Simulation summary

crystal	symmetry	method	result
GdHfN2	R-3m	r2SCAN	mean net atomic charge of Gd from Bader analysis 1.62 e; mean net atomic charge of Hf from Bader analysis 2.22 e; mean net atomic charge of N from Bader analysis -1.92 e
CoFeF5	Immm	r2SCAN+U	mean net atomic charge of Co from Bader analysis 1.58 e; mean net atomic charge of Fe from Bader analysis 2.17 e; mean net atomic charge of F from Bader analysis -0.75 e
Ba5Nb3O3F20	P63/m	r2SCAN	mean net atomic charge of Ba from Bader analysis 1.76 e; mean net atomic charge of Nb from Bader analysis 3.00 e; mean net atomic charge of O from Bader analysis -1.06 e; mean net atomic charge of F from Bader analysis -0.73 e
La2SbP	R-3m	r2SCAN+rVV10	mean net atomic charge of La from Bader analysis 1.65 e; mean net atomic charge of Sb from Bader analysis -1.55 e; mean net atomic charge of P from Bader analysis -1.75 e
Sr4Zn3	R-3m	r2SCAN	mean net atomic charge of Sr from Bader analysis 1.17 e; mean net atomic charge of Zn from Bader analysis -1.56 e
SrMg2RhGa	P4/mmm	r2SCAN	mean net atomic charge of Sr from Bader analysis 1.27 e; mean net atomic charge of Mg from Bader analysis 1.25 e; mean net atomic charge of Rh from Bader analysis -3.42 e; mean net atomic charge of Ga from Bader analysis -0.36 e
WMo3Fe8	P3m1	r2SCAN	mean net atomic charge of W from Bader analysis 0.18 e; mean net atomic charge of Mo from Bader analysis 0.33 e; mean net atomic charge of Fe from Bader analysis -0.15 e
Ca2Au3Ga6	P-62m	r2SCAN	mean net atomic charge of Ca from Bader analysis 1.46 e; mean net atomic charge of Au from Bader analysis -1.29 e; mean net atomic charge of Ga from Bader analysis 0.16 e
Y3GaTe6	Cmc21	r2SCAN+rVV10	mean net atomic charge of Y from Bader analysis 1.85 e; mean net atomic charge of Ga from Bader analysis 0.70 e; mean net atomic charge of Te from Bader analysis -1.04 e
YbPdSn	Pnma	r2SCAN	mean net atomic charge of Yb from Bader analysis 1.41 e; mean net atomic charge of Pd from Bader analysis -1.15 e; mean net atomic charge of Sn from Bader analysis -0.26 e
YPtIn5	P4/mmm	r2SCAN	mean net atomic charge of Y from Bader analysis 1.49 e; mean net atomic charge of Pt from Bader analysis -1.33 e; mean net atomic charge of In from Bader analysis -0.03 e
orthorhombic lead(II) chloride	-	r2SCAN+rVV10	mean net atomic charge of Pb from Bader analysis 1.37 e; mean net atomic charge of Cl from Bader analysis -0.68 e
Fe2ZrAl	Fm-3m	r2SCAN	mean net atomic charge of Fe from Bader analysis -1.01 e; mean net atomic charge of Zr from Bader analysis 1.23 e; mean net atomic charge of Al from Bader analysis 0.78 e
AgAu12Al6	R-3	r2SCAN	mean net atomic charge of Ag from Bader analysis 0.28 e; mean net atomic charge of Au from Bader analysis -0.96 e; mean net atomic charge of Al from Bader analysis 1.87 e
Tm3Cu4Ge4	Immm	r2SCAN	mean net atomic charge of Tm from Bader analysis 1.60 e; mean net atomic charge of Cu from Bader analysis -0.24 e; mean net atomic charge of Ge from Bader analysis -0.96 e
Ni5Zn2B2	Cmce	r2SCAN	mean net atomic charge of Ni from Bader analysis 0.01 e; mean net atomic charge of Zn from Bader analysis 0.19 e; mean net atomic charge of B from Bader analysis -0.23 e